Computed values

transition-state theory on PBEsol with r²SCAN+rVV10's prefactor predicts that a single nickel adatom at a close-packed step of Cu(100) (remark: the same calculation in r2SCAN+rVV10 missed its lab check on barriers; the prefactor is assumed, and may be tenfold off) has a per-path rate constant for interlayer exchange down the step at 25 °C of 3600 s⁻¹, a per-path rate constant for interlayer exchange down the step at 100 °C of 240000 s⁻¹, a per-path rate constant for interlayer exchange down the step at 250 °C of 2.8e+07 s⁻¹ and a per-path rate constant for interlayer exchange down the step at 400 °C of 4e+08 s⁻¹.
transition-state theory on PBEsol gives a single gold adatom at a close-packed step of V(110) (remark: the same calculation in r2SCAN+rVV10 missed its lab check on barriers; a lower route may have been missed; the prefactor is assumed, and may be tenfold off) a per-path rate constant for interlayer exchange down the step at 25 °C of 45000 s⁻¹, a per-path rate constant for interlayer exchange down the step at 100 °C of 1.4e+06 s⁻¹, a per-path rate constant for interlayer exchange down the step at 250 °C of 6.6e+07 s⁻¹ and a per-path rate constant for interlayer exchange down the step at 400 °C of 5.7e+08 s⁻¹.
transition-state theory on PBEsol with r²SCAN+rVV10's prefactor predicts that one Ta adatom at the triangular-microfaceted B step of the Ir(111) surface (remark: the same calculation in r2SCAN+rVV10 missed its lab check on barriers; the prefactor is assumed, and may be tenfold off) has a per-path rate constant for interlayer exchange down the step at 25 °C of 20000 s⁻¹, a per-path rate constant for interlayer exchange down the step at 100 °C of 840000 s⁻¹, a per-path rate constant for interlayer exchange down the step at 250 °C of 6e+07 s⁻¹ and a per-path rate constant for interlayer exchange down the step at 400 °C of 6.5e+08 s⁻¹.
transition-state theory on RPBE with r²SCAN+rVV10's prefactor predicts that a single Bi adatom at an A step (with a square microfacet) of Au(111) (remark: the same calculation in r2SCAN+rVV10 missed its lab check on barriers; the prefactor is assumed, and may be tenfold off; only a scale, as the barrier is under 3 kT) has a per-path rate constant for interlayer exchange down the step at 25 °C of 2.2e+11 s⁻¹, a per-path rate constant for interlayer exchange down the step at 100 °C of 3.3e+11 s⁻¹, a per-path rate constant for interlayer exchange down the step at 250 °C of 5.3e+11 s⁻¹ and a per-path rate constant for interlayer exchange down the step at 400 °C of 6.8e+11 s⁻¹.
transition-state theory on PBEsol gives a single zirconium adatom at a close-packed step of Ta(110) (remark: the same calculation in r2SCAN+rVV10 missed its lab check on barriers; the prefactor is assumed, and may be tenfold off) a per-path rate constant for interlayer exchange down the step at 25 °C of 190 s⁻¹, a per-path rate constant for interlayer exchange down the step at 100 °C of 19000 s⁻¹, a per-path rate constant for interlayer exchange down the step at 250 °C of 3.5e+06 s⁻¹ and a per-path rate constant for interlayer exchange down the step at 400 °C of 6.5e+07 s⁻¹.
transition-state theory on r²SCAN+rVV10 with PBEsol's prefactor predicts that one Sb adatom at the triangular-microfaceted B step of the Rh(111) surface (remark: this method missed its lab check on barriers; the slab's magnetism may be an artefact; the prefactor is assumed, and may be tenfold off) has a per-path rate constant for interlayer exchange down the step at 25 °C of 66000 s⁻¹, a per-path rate constant for interlayer exchange down the step at 100 °C of 2.1e+06 s⁻¹, a per-path rate constant for interlayer exchange down the step at 250 °C of 1.1e+08 s⁻¹ and a per-path rate constant for interlayer exchange down the step at 400 °C of 9.8e+08 s⁻¹.
transition-state theory on PBEsol with r²SCAN+rVV10's prefactor predicts that a single Ru adatom at a close-packed step of Pt(100) (remark: the same calculation in r2SCAN+rVV10 missed its lab check on barriers; the prefactor is assumed, and may be tenfold off) has a per-path rate constant for interlayer exchange down the step at 25 °C of 11000 s⁻¹, a per-path rate constant for interlayer exchange down the step at 100 °C of 570000 s⁻¹, a per-path rate constant for interlayer exchange down the step at 250 °C of 4.9e+07 s⁻¹ and a per-path rate constant for interlayer exchange down the step at 400 °C of 5.8e+08 s⁻¹.
transition-state theory on PBEsol with r²SCAN+rVV10's prefactor predicts that a single Al adatom at a B-type step on Al(111) with 50% Ag in the edge row, at every other site (remark: the same calculation in r2SCAN+rVV10 missed its lab check on barriers; the adatom is metastable, as it's lower once it enters or rearranges the surface; the added element's arrangement is assumed; the prefactor is assumed, and may be tenfold off) has a per-path rate constant for interlayer exchange down the step at 25 °C of 6.7e+07 s⁻¹, a per-path rate constant for interlayer exchange down the step at 100 °C of 5.4e+08 s⁻¹, a per-path rate constant for interlayer exchange down the step at 250 °C of 5.8e+09 s⁻¹ and a per-path rate constant for interlayer exchange down the step at 400 °C of 2.2e+10 s⁻¹.
transition-state theory on RPBE with PBEsol's prefactor gives a single Pd adatom at an A step (with a square microfacet) of Ti(0001) (remark: the same calculation in r2SCAN+rVV10 missed its lab check on barriers; the prefactor is assumed, and may be tenfold off) a per-path rate constant for interlayer exchange down the step at 25 °C of 46 s⁻¹, a per-path rate constant for interlayer exchange down the step at 100 °C of 6500 s⁻¹, a per-path rate constant for interlayer exchange down the step at 250 °C of 1.8e+06 s⁻¹ and a per-path rate constant for interlayer exchange down the step at 400 °C of 4.1e+07 s⁻¹.
transition-state theory on RPBE with PBEsol's prefactor predicts that a single Al adatom at an A step (with a square microfacet) of Hf(0001) (remark: the same calculation in r2SCAN+rVV10 missed its lab check on barriers; the program warned about an electronic state; the slab's magnetism may be an artefact; the prefactor is assumed, and may be tenfold off) has a per-path rate constant for interlayer exchange down the step at 25 °C of 230000 s⁻¹, a per-path rate constant for interlayer exchange down the step at 100 °C of 7.2e+06 s⁻¹, a per-path rate constant for interlayer exchange down the step at 250 °C of 3.6e+08 s⁻¹ and a per-path rate constant for interlayer exchange down the step at 400 °C of 3.1e+09 s⁻¹.
transition-state theory on PBEsol with r²SCAN+rVV10's prefactor gives a single Ta adatom at an A step (with a square microfacet) of Re(0001) (remark: the same calculation in r2SCAN+rVV10 missed its lab check on barriers; the prefactor is assumed, and may be tenfold off) a per-path rate constant for interlayer exchange down the step at 25 °C of 83 s⁻¹, a per-path rate constant for interlayer exchange down the step at 100 °C of 10000 s⁻¹, a per-path rate constant for interlayer exchange down the step at 250 °C of 2.4e+06 s⁻¹ and a per-path rate constant for interlayer exchange down the step at 400 °C of 5e+07 s⁻¹.